Computed values

Crystal  Space group  Case  Theory  Remark  Result
MoP2  C2/m  -2.4% uniaxial strain along [001]  PET-OMat-S (machine-learned potential)  -  volume 14.6 Å³ per atom
Cu₂ZnO₄  I4₁/a  (001) in-plane biaxial strain of -2.4%  PBEsol  doubtful  hole mass (harmonic mean over directions) 3.133 m_e
GdSnO  P4/nmm  -  optB86b-vdW+U  -  density of states within about 0.2 eV of the Fermi level 0.203 states/eV per atom; spin polarisation near the Fermi level -0.11 %; largest spin moment on one atom 6.851 μB
Pd₃Ni₃Ag₂AuSn₆  R3  -  r²SCAN  -  density of states within about 0.4 eV of the Fermi level 0.334 states/eV per atom
lead metastannate  I4/mcm  (001) biaxial strain, ε∥ = +1.5%, ε⊥ = 0  PBEsol  -  energy relative to the unstrained cell 6.017 meV/atom; mean in-plane stress, positive in tension 4.806 GPa
C₁₆H₂Br₂F₁₀N₄  P1̄  under an applied pressure of 4 GPa  rVV10  -  hole mass (harmonic mean over directions) 2.421 m_e
C₂H₄N₂S₂  P2₁/c  -  DD-r²SCANH  -  theoretical smallest direct gap 4.164 eV
Hf4SnS10  C2/m  -  PET-OMAD-S+D3(BJ) (machine-learned potential)  -  lowest optical phonon at the zone centre (negative if imaginary) 38.05 cm⁻¹